Q: What does PBE give for a (010)-oriented AlGa₂AsSb₂ surface [#44] (film thickness 4.3 Å)?
A: The ionization potential is 4.93 eV.